GGA-PBE run on wurtzite BeO in P6_3mc, v_Be⁰, +2.4% biaxial strain in the (0001) plane, 36-atom supercell finished: average outward displacement of the defect's nearest neighbors = 0.203 Å, maximum host-atom displacement Δr_max = 0.220 Å
GGA-PBEsol run on Na3Ag2Cl5 in Immm, v_Na⁰ (site 1 of 2), calculated in a cell of 30 atoms finished: average outward displacement of the defect's nearest neighbors = 0.110 Å, maximum host-atom displacement Δr_max = 0.218 Å
GGA-PBE run on SnSi5 in P2/m, Sn_Si⁰ (site 2 of 5), calculated in a cell of 24 atoms finished: average outward displacement of the defect's nearest neighbors = 0.184 Å, maximum host-atom displacement Δr_max = 0.217 Å
GGA-PBEsol run on In2Ga3AlAs6 in Cm, neutral In vacancy (site 2 of 2), 36-atom cell finished: average outward displacement of the defect's nearest neighbors = -0.389 Å, maximum host-atom displacement Δr_max = 0.525 Å
GGA-PBE run on Si3GeSn2 in P3m1, v_Ge⁰, calculated in a cell of 24 atoms finished: average outward displacement of the defect's nearest neighbors = -0.425 Å, maximum host-atom displacement Δr_max = 0.446 Å
PBE+D3(BJ) run on InGa3Se4 in P3m1, v_Ga⁰ (site 3 of 3), calculated in a cell of 32 atoms finished: average outward displacement of the defect's nearest neighbors = -0.444 Å, maximum host-atom displacement Δr_max = 0.842 Å
PBE+D3(BJ) run on 2H-MoS2 in P63/mmc, neutral S vacancy, under +1.5% of biaxial strain in the (0001) plane, 24-atom cell finished: average outward displacement of the defect's nearest neighbors = -0.022 Å, maximum host-atom displacement Δr_max = 0.039 Å
GGA-PBEsol run on GeSi9 in R3m, v_Si⁰ (site 5 of 9), calculated in a cell of 40 atoms finished: average outward displacement of the defect's nearest neighbors = -0.162 Å, maximum host-atom displacement Δr_max = 0.524 Å
GGA-PBE run on B19′ NiTi, v_Ni⁰, -1.5% biaxial strain in the (010) plane, 24-atom supercell finished: average outward displacement of the defect's nearest neighbors = -0.019 Å, maximum host-atom displacement Δr_max = 0.104 Å
GGA-PBE run on MgCdSn2O6 in Cm, v_O⁰ (site 5 of 6), calculated in a cell of 30 atoms finished: average outward displacement of the defect's nearest neighbors = 0.010 Å, maximum host-atom displacement Δr_max = 0.171 Å
GGA-PBE run on Mg4S2SeTe in P3m1, v_Mg⁰ (next to 3 S and 1 Te), calculated in a cell of 32 atoms finished: average outward displacement of the defect's nearest neighbors = -0.017 Å, maximum host-atom displacement Δr_max = 0.327 Å
GGA-PBE run on NbC in F-43m, v_Nb⁰, calculated in a cell of 32 atoms finished: average outward displacement of the defect's nearest neighbors = 0.190 Å, maximum host-atom displacement Δr_max = 0.190 Å
r2SCAN meta-GGA run on YScAlN3 in P1, v_N⁰ (next to 3 Al, 2 Sc and 1 Y), calculated in a cell of 24 atoms finished: average outward displacement of the defect's nearest neighbors = 0.081 Å, maximum host-atom displacement Δr_max = 0.160 Å
rev-vdW-DF2 run on GeBi2Sb2Te7 in P-3m1, Te_Bi⁰, calculated in a cell of 36 atoms finished: average outward displacement of the defect's nearest neighbors = -0.022 Å, maximum host-atom displacement Δr_max = 0.088 Å
GGA-PBEsol run on MgTi2P2O10 in P2_1/c, v_P⁰, calculated in a cell of 30 atoms finished: average outward displacement of the defect's nearest neighbors = 0.013 Å, maximum host-atom displacement Δr_max = 1.101 Å
GGA-PBE run on SiGe in Pmc2_1, Ge_Si⁰ (next to 3 Ge and 1 Si), calculated in a cell of 24 atoms finished: average outward displacement of the defect's nearest neighbors = 0.045 Å, maximum host-atom displacement Δr_max = 0.051 Å